Calculated properties

| Crystal | Symmetry | Case | Functional | Remark | Result |
|---|---|---|---|---|---|
| interstitial Cl in amorphous In-Ga-Zn oxide (In:Ga:Zn = 1:4:1) | - | at a site where it rests at charge -1 as a chloride ion, with Cl bonded to Ga at 2.30 Å, In at 2.55 Å, Fermi level at the conduction band minimum, against ½Cl2 | HSE06 | a learned potential made the glass; not checked against measurements; one site in one model; includes a lasting rearrangement of the glass | E^f (q = -1) -0.74 eV |
| tetragonal BaTiO₃(001) thin film (space group P4mm) with platinum (001) top and bottom electrodes shorted together | - | 17 cation planes with TiO₂ outermost, ε_biaxial = -1%, Pt in the fcc structure strained to the film's in-plane cell, sharp-interface monodomain model | PBEsol on r2SCAN+rVV10 geometries | not checked against measurements; sensitive to the k-mesh; carriers spilled into the film in r2SCAN+rVV10, so barriers and fields reflect a pinned band edge, not the interface | Ez in the film (+z along the out-of-plane polarization) -2.0 MV/cm |
| free-standing Hf₀.₅Zr₀.₅O₂ slab (parent phase: polar orthorhombic Pca21, orientation: (011), cation layers: 8) | - | polar axis along c, alternating Hf and Zr planes, 1 H₂O adsorbed per 37 Å² surface cell on each side | one-shot HSE06 on r2SCAN+rVV10 orbitals and geometries | not checked against measurements; it may have no barrier to the lower form; sensitive to the arrangement of H; only metastable; the k-mesh can miss a band edge | ionization energy at the positive polar face 6.10 eV; ionization potential of the negatively polarized surface 8.10 eV; electron affinity E_vac − EC on the side with positive bound polarization charge 1.59 eV; P− surface electron affinity 3.60 eV; calculated band gap Eg (counting any surface states) 4.50 eV |
| gaseous GeH2Cl2 | - | - | PBE0-D3(BJ) | - | distance from the central Ge to the ligand H atom 1.519 Å; distance from the central Ge to the ligand Cl atom 2.137 Å; IAO charge on the central Ge 0.78 e; q_Bader(Ge), central atom 1.70 e |
| Pt(111)/wz-Al₀.₆₇Sc₀.₃₃N(0001)/Pt(111) heterostructure under short-circuit conditions | - | 8 cation planes thick, ordered alloy with zigzag chains of the rarer cation, at -1% biaxial strain, fcc Pt strained to fit the film, abrupt single-domain model | spin-polarized r2SCAN+rVV10 on geometries relaxed without spin | the same calculation in r2SCAN+rVV10 missed its lab check; includes any change in the interface's bonding | Φn(P away from electrode) − Φn(P toward electrode) -0.36 eV |
| diamond cubic Si | Fd-3m | Re on Si's site, charge +1, spin 1, about Td symmetry, nucleus: Re with 4 Si at 2.41 Å, part of the defect and with the most spin | HSE06 | transition-metal guests' couplings missed their lab check; a mean over unlike nuclei or directions; the orbital term is left out, and may be large | ¹⁸⁷Re HFC tensor eigenvalue with the smallest absolute value 23.4 MHz; principal ¹⁸⁷Re hyperfine coupling constant of intermediate magnitude 23.4 MHz; strongest principal component of the rhenium-187 hyperfine interaction 23.4 MHz; core-polarization part of the isotropic ¹⁸⁷Re hyperfine coupling -1335 MHz |
| HfF₄(s) | C2/c | etch reaction HfF4(s) + 2 HBr(g) → HfF2Br2(g) + 2 HF(g) | ωB97M-V//r2SCAN+rVV10 | only r2SCAN+rVV10 has a lab check's verdict | overall reaction energy per removed atom 3.14 eV |
| amorphous InGaZnO4 | - | Zn atom (bonded to 5 O; 2.97 Å from the defect) at interstitial H (charge -1; as H on metal; nearest metals Zn at 1.6 Å, Ga at 1.7 Å, Zn at 3.0 Å, Zn at 3.2 Å and Ga at 3.3 Å) | r2SCAN | not checked against measurements; a learned potential made the glass; usually not the lowest form at this charge; without the cell's charged background, about 0.2 eV higher per unit of positive charge; with the core hole its sign may differ | initial-state contribution to the Zn 1s binding energy shift from the average over Zn atoms in the defect-free film -0.39 eV; initial-state contribution to the Zn 1s binding energy shift, referenced to the same atom with no defect present 0.03 eV |